Within DFT (r2SCAN), VCrGe2 (space group P2_1) is found to have a ρ_calc of 7.14 g/cc, a ΔE vs. competing phases of 61 meV/atom, an energy of cohesion of 4.09 eV atom⁻¹ and a DOS at EF of 0.39 per eV per atom.
Within DFT (r2SCAN), GeReO4 (space group C2/m) is found to have a bulk modulus B0 of 234 GPa.
Lu2HgSiO6 (space group C2/c) was studied in r²SCAN+rVV10, where its cell volume per atom equals 13.3 Å3/atom.
ScMgCu4 (space group F-43m) was studied in DFT (r2SCAN), where its modulus of rigidity equals 56 GPa and its Young modulus equals 145 GPa.